First-principles data

crystal & system & method & remark & result \\
\hline
Cu(P(CH3)3)* → Cu* + P(CH3)3* at the Al/Cu-terminated η2-CuAl(001) surface, with axes labelled so that b < c < a & - & harmonic transition-state theory on RPBE//rev-vdW-DF2 & - & log10 k_fwd (s⁻¹) at 200 °C 2.1; log10 k_fwd (s⁻¹) at 300 °C 3.9; log10 k_fwd (s⁻¹) at 400 °C 5.2; log10(k_rev/s⁻¹) at 300 °C, per site at unit coverages 7.6 \\
the reaction Ni(CH2CHCH2)(Cp)* → Ni(CH2CHCH)(Cp)* + H* on Al/Ni-terminated NiAl(110) precovered with 4.3 C2H5 per nm² & 0.94 nm² cell & harmonic transition-state theory on RPBE//rev-vdW-DF2 & the layer rearranges into a higher form than its reference, and a lower one may exist; may be too fast, as any rise to the separated fragments isn't counted; the reactant is unbound in this method, so this means little & log10 k_fwd (s⁻¹) at 200 °C -8.3; log10 k_fwd (s⁻¹) at 300 °C -4.7; log10 k_fwd (s⁻¹) at 400 °C -2.2 \\